Compound; Symmetry; Case; Method; Remark; Result
Ba₂ZrTiO₆ (barium zirconium titanium oxide); #225; initial structure: R3m; WC; -; energy relative to the Fm3̄m phase 0.00 meV per atom
InAl₂P₃ (indium aluminum phosphide); #25; -; PBE; -; longest Al–X distance (X = first-shell neighbor) 2.419 angstrom
Sn₃Se₄S₂; -; two-dimensional (2D) nanosheet; HSE06@PBE; -; E_vac − E_VBM 6.65 eV
InGaAlN₃ (indium gallium aluminum nitride); #156; -; PBEsol; -; "directionally averaged hole effective mass (harmonic mean) 0.462 mₑ; arithmetic mean of the Voigt and Reuss shear moduli 80.98 GPa; modulus of elasticity (Hill average) 209.4 GPa; elastic tensor component C11 282.7 GPa; elastic tensor component C12 112.1 GPa"
ZrMo₃C₂N₂; #164; +3% biaxial strain parallel to (112̄0); r2SCAN; -; V/N 11.4 Å^3/atom
MgAl4GeN6; Cm; -; PET-OMAD-S (machine-learned potential); -; formation energy from the elements -1.20 eV per atom
CdZnW2O8; P2; on the lattice of MgZnW2O8; HSE06@PBE; -; calculated minimum direct band gap 4.728 eV
ordered W₀.₇₅Mo₀.₂₅Te₂; #187; -; PBEsol; -; m_e* 0.46 mₑ
CrZr4NbN6; P-3m1; on the lattice of CrTi4NbN6; optB86b-vdW; -; net magnetic moment μ 0.14 μB per atom
MoZrTi2Si4; Pmmm; -; WC; -; formation energy from the elements -0.47 eV per atom
YNbCu₂Si₄ (yttrium niobium copper silicide); #99; -; optB88-vdW; -; V/N 16.3 Å^3/atom
ordered Ta₀.₅Nb₀.₅Sb; #44; -; PBE; -; V/N 21.4 Å^3/atom
Li₆ZnO₄ (lithium zinc oxide); #137; (001) plane strained biaxially by +1.5%, remaining dimensions unchanged; PBE; -; calculated energy gap 3.44 eV
ordered Sn₀.₂₅Si₀.₂₅Ge₀.₅; #160; -; PBEsol; doubtful: it includes the strain energy of another functional's geometry; E − E(P3m1 order, 33% unlike pairs) 0.446 meV per atom
Ge3Si; P3m1; -1.5% biaxial strain in the (0001) plane; PET-OMat-S (machine-learned potential); -; "strain energy 5.353 meV per atom; avg. in-plane stress (+ = tension) -2.548 GPa"
Li₂TaNbO₆ (lithium tantalum niobium oxide); #148; -; PET-OMat-S (machine-learned potential); -; bulk modulus K 139 GPa